Simulation summary

Formula  Case  Theory  Remark  ¹H a_iso [MHz]  A_min(¹H) (hyperfine principal value of smallest magnitude) [MHz]  ¹H A-tensor principal value (middle by absolute value) [MHz]  Principal value of A(¹H) with the largest magnitude [MHz]
amorphous InGaZnO4 of low density (5.24 g/cm³)  H atom (neighbours Zn at 1.55 Å (which has 2 O); nearest O at 2.74 and 2.77 Å) at an O vacancy holding one H (charge 0; as H on metal; the missing O was bonded to 1 In, 1 Ga and 1 Zn; nearest metals Zn at 2.1 Å, Ga at 2.2 Å, In at 2.3 Å, Zn at 2.8 Å and In at 3.0 Å)  HSE06 on r2SCAN geometries  not checked against measurements; a learned potential made the glass; this form is never the stable one in HSE06  54.6  52.4  52.9  58.6